r²SCAN gives CuSc2B4O10 [P21/c, No. 14] a max. phonon frequency of 1291 cm⁻¹, a maximum ω_LO(Γ) of 1274 cm⁻¹, a phonon band centre of 572 cm⁻¹, a Debye temp. (from avg. phonon frequency) of 1097 K, a largest phonon band gap of 0 cm⁻¹ and a zero-point vibrational energy of 106.4 meV/atom.